Computed values

Compound, Space group, Case, Method, Formation energy with Fermi level in mid gap [eV]
Ba2CaAl2P4, C2/m, "potassium at the barium position (KBa), in the growth that favours it most", r²SCAN+rVV10 with HSE06 band edges, 0.18